| compound | functional | remark | rate per path of hopping in the second easiest direction (25 °C) [s⁻¹] | rate per path of hopping in the second easiest direction (100 °C) [s⁻¹] | rate per path of hopping in the second easiest direction (250 °C) [s⁻¹] | rate per path of hopping in the second easiest direction (400 °C) [s⁻¹] |
|---|---|---|---|---|---|---|
| H adatom on Mo(110) | transition-state theory on RPBE with r2SCAN+rVV10's prefactor | the same calculation in r2SCAN+rVV10 missed its lab check on barriers | 1.2e+10 | 5.2e+10 | 2.7e+11 | 6.8e+11 |